crystal	system	functional	remark	result
free pair of neutral indium and platinum atoms	most stable electronic state found, E = 0 for the dissociated atoms	scalar-relativistic Hartree-Fock	not checked against measurements	E_int at R = 0.4 Å 8387.1 eV; E_int at R = 0.45 Å 5832.0 eV; E_int at R = 0.5 Å 4188.8 eV; E_int at R = 0.6 Å 2319.4 eV; E_int at R = 0.7 Å 1335.4 eV; E_int at R = 0.8 Å 788.1 eV
free pair of neutral zinc and rhodium atoms	most stable electronic state found, E = 0 for the dissociated atoms	scalar-relativistic Hartree-Fock	not checked against measurements	E_int at R = 1.3 Å 39.08 eV; E_int at R = 1.4 Å 25.56 eV; E_int at R = 1.5 Å 16.93 eV; E_int at R = 1.6 Å 11.28 eV; E_int at R = 1.8 Å 4.794 eV; E_int at R = 2 Å 2.162 eV
free pair of neutral germanium and technetium atoms	most stable electronic state found, E = 0 for the dissociated atoms	scalar-relativistic CCSD(T)	not checked against measurements	E_int at R = 0.45 Å 2908.7 eV; E_int at R = 0.5 Å 2126.7 eV; E_int at R = 0.6 Å 1112.8 eV; E_int at R = 0.7 Å 626.6 eV; E_int at R = 0.8 Å 377.5 eV; E_int at R = 0.9 Å 236.9 eV
free pair of neutral chlorine and argon atoms	most stable electronic state found, E = 0 for the dissociated atoms	scalar-relativistic MP2	not checked against measurements	E_int at R = 1.8 Å 4.688 eV; E_int at R = 2 Å 2.267 eV; E_int at R = 2.2 Å 1.066 eV; E_int at R = 2.4 Å 0.482 eV; E_int at R = 2.6 Å 0.201 eV; E_int at R = 2.8 Å 0.068 eV